Compound; Symmetry; System; Method; Remark; Result
wurtzite AlN; No. 186; (11-20) plane strained biaxially by -2.25%; r²SCAN; -; "E_strained − E_unstrained 13.90 meV per atom; average in-plane stress (tensile positive) -9.475 GPa"
Li₂LaAlO₄; No. 121; (110) plane strained biaxially by +0.8%; optB88-vdW; -; average volume per atom 11.6 Å^3/atom
Mg₃Y₃AgSi₂; No. 189; -; GGA-PBEsol; without LO-TO splitting; maximum zone-center phonon frequency (no LO-TO splitting) 298 1/cm
Ga₃AlPN₃; No. 6; under uniaxial strain of +1.6% in the [100] direction; r²SCAN; -; average volume per atom 13.2 Å^3/atom